crystal	symmetry	experiment	functional	result
K2LiScF6	P-3m1	-	r2SCAN0	magnetization M 0.00 Bohr magnetons per atom
Cs2TiSiO5	#12	-	DFT (r2SCAN)	formation energy from the elements -2.78 eV/atom
HgSeS2	#15	-	DFT (r2SCAN)	high-frequency dielectric constant ε∞ (r2SCAN) 7.53
CsLiCl2	#123	-	DFT (r2SCAN)	formation energy from the elements -2.05 eV/atom
Sr2NbMoO6	#14	-	hybrid DFT (HSE06)	theoretical band gap 0.00 eV
K3P7S19	P21	-	DD-r2SCANH	minimum direct energy gap less the fundamental gap with the dielectric-dependent hybrid DD-r²SCANH 0.21 eV
RuPSe	#14	density = 7.14 g/cm³ (arsenopyrite type, 298 K, X-ray density)	DFT (PBEsol)	volumetric mass density 7.21 g/cm³
Rb2LiMoF6	Fm-3m	-	r2SCAN+U	V/N 14.5 Å³/atom
CaHI	P4/nmm	-	r2SCAN+rVV10	formation energy from the elements -1.31 eV/atom
K2NaGaP2	Ibam	-	DFT (PBE)	magnetization M 0.00 Bohr magnetons per atom
MnSO4 (manganese sulphate)	#121	-	r2SCAN+U	magnetization M 0.00 Bohr magnetons per atom
RbAu2PS4	I222	-	DFT (r2SCAN)	formation energy from the elements -0.54 eV/atom
Pb2OI2	#12	-	r2SCAN+rVV10	volumetric mass density 7.40 g/cm³; signed distance to the hull of all other phases (positive above) 2 meV/atom; cohesive energy per atom 3.38 eV/atom
Ba2ReTcO6	#225	-	DFT (r2SCAN)	formation energy from the elements -2.37 eV/atom
PdPtF6	#148	-	DFT (r2SCAN)	volumetric mass density 6.59 g/cm³; signed distance to the hull of all other phases (positive above) -94 meV/atom; cohesive energy per atom 3.41 eV/atom
SiCCl4F4	#215	-	r2SCAN+rVV10	formation energy from the elements -1.81 eV/atom